Calculated properties

[hybrid DFT (HSE06)] TiW3N4 (Imm2), neutral N vacancy (next to 2 Ti and 4 W), 32-atom cell: density of states within about 0.4 eV of the Fermi level = 0.279 states/eV per atom
[r²SCAN+SOC] La2Co2Si (R-3m), neutral La interstitial, 35-atom cell: density of states within about 0.4 eV of the Fermi level = 0.940 states/eV per atom
[TM] trigonal Cu2Al3 (P-3m1, trigonal): density of states within about 0.4 eV of the Fermi level = 0.258 states/eV per atom
[DFT (PBEsol)] rhombohedral K4CoP2 (R-3m, rhombohedral): density of states within about 0.4 eV of the Fermi level = 0.741 states/eV per atom, spin polarisation near the Fermi level = -14.64 %, largest spin moment on one atom = 1.585 μB
[DFT (PBEsol)] Ba2Pd6SiP (R-3m), neutral Pd vacancy, 30-atom cell: density of states within about 0.4 eV of the Fermi level = 0.371 states/eV per atom
[rev-vdW-DF2] rhombohedral Sc2PAs (R-3m, rhombohedral), Sb_P defect, 1 out of 13: density of states within about 0.4 eV of the Fermi level = 0.158 states/eV per atom
[DFT (r2SCAN)] tetragonal Y2Mn2ReNiSi4 (I-4, tetragonal): density of states within about 0.4 eV of the Fermi level = 0.516 states/eV per atom, spin polarisation near the Fermi level = -10.18 %, largest spin moment on one atom = 3.465 μB, energy of mixing from Y2Mn3NiSi4 and Y2Re3NiSi4 in the P-4m2 structure = -18.20 meV/atom
[hybrid DFT (HSE06)] hexagonal Y2Ag (P-62m, hexagonal): density of states within about 0.4 eV of the Fermi level = 0.537 states/eV per atom
[DFT (PBEsol)] orthorhombic MgCuPI (Pmm2, orthorhombic): density of states within about 0.4 eV of the Fermi level = 0.466 states/eV per atom
[hybrid DFT (HSE06)] tetragonal Ti4TaC4 (I4/m, tetragonal), neutral H_i defect, simulation box of 36 atoms: density of states within about 0.4 eV of the Fermi level = 0.281 states/eV per atom
[optPBE-vdW] hexagonal Zr10In3Bi3 (P-62m, hexagonal): density of states within about 0.4 eV of the Fermi level = 0.740 states/eV per atom
[DFT (LDA)] Sc6Sb2P (P-62m): density of states within about 0.4 eV of the Fermi level = 1.227 states/eV per atom
[DFT (PBEsol)] NbCo (P21/m): density of states within about 0.4 eV of the Fermi level = 0.815 states/eV per atom
[OFR2] orthorhombic Ta2MoN3 (Pmc2_1, orthorhombic), neutral V_N defect (next to 2 Mo and 3 Ta), simulation box of 24 atoms: density of states within about 0.4 eV of the Fermi level = 0.408 states/eV per atom
[DFT (PBEsol)] cubic NbRuCu4 (F-43m, cubic), Pd_Ru defect, 12.5% Pd-doped: density of states within about 0.4 eV of the Fermi level = 0.562 states/eV per atom
[DFT (PBEsol)] tetragonal NbVFe2 (P4/mmm, tetragonal) (remark: doubtful: it relaxed to a cell whose proportions differ from the given one's by over 8%): density of states within about 0.4 eV of the Fermi level = 0.940 states/eV per atom, spin polarisation near the Fermi level = -5.83 %, largest spin moment on one atom = 0.233 μB
[DFT (PBEsol)] tetragonal LiNi2P2 (I4/mmm, tetragonal): density of states within about 0.4 eV of the Fermi level = 0.502 states/eV per atom
[GAM] In2Al2N3Sb (Pm), C substituting for N (site 3 of 6), 1 in 12: density of states within about 0.4 eV of the Fermi level = 0.092 states/eV per atom
[DFT (r2SCAN)] monoclinic ZrVS4 (Pc, monoclinic): density of states within about 0.4 eV of the Fermi level = 0.211 states/eV per atom, spin polarisation near the Fermi level = 85.23 %, largest spin moment on one atom = 1.318 μB
[DFT (PBEsol)] MgAu6Ag (P-6m2), Cd substituting for Au (site 2 of 2), 1 in 18 (remark: doubtful): density of states within about 0.4 eV of the Fermi level = 0.323 states/eV per atom
[vdW-DF3-opt2] tetragonal Co4Al3SiGe4 (I-42m, tetragonal): density of states within about 0.4 eV of the Fermi level = 0.626 states/eV per atom, energy of mixing from CoSiGe and CoAlGe in the P4/nmm structure = -1.741 meV/atom
[hybrid DFT (HSE06)] hexagonal V4AgGaC2 (P-6m2, hexagonal), N_C defect, 1 out of 8: density of states within about 0.4 eV of the Fermi level = 0.406 states/eV per atom
[BEEF-vdW] tetragonal Ba5CaMg4 (P4/mmm, tetragonal): density of states within about 0.4 eV of the Fermi level = 1.122 states/eV per atom
[DFT (r2SCAN)] Fe15Pd (Pm-3m): density of states within about 0.4 eV of the Fermi level = 0.656 states/eV per atom, spin polarisation near the Fermi level = -60.37 %, largest spin moment on one atom = 2.869 μB